According to LDA, Zn4TeSeS2 in Pm (2 + 2 superlattice) has an electron effective mass of 0.13 electron masses.